r²SCAN gives Hf4CuAu3Ge8 in I-42m a crystallographic density D_x of 11.66 g/cm3, a mean nearest-neighbour distance of 2.711 Å, a cell parameter a of 5.449 Å, a cell parameter along the c axis of 18.70 Å and an average distance from the Au site to its 8 nearest neighbors of 2.715 Å.

r²SCAN predicts that La4AsS3 in R-3m has a crystallographic density D_x of 5.691 g/cm3, a mean nearest-neighbour distance of 2.973 Å, a cell parameter a of 4.224 Å, a cell parameter along the c axis of 41.17 Å and an average distance from the S site to its 6 nearest neighbors of 2.971 Å.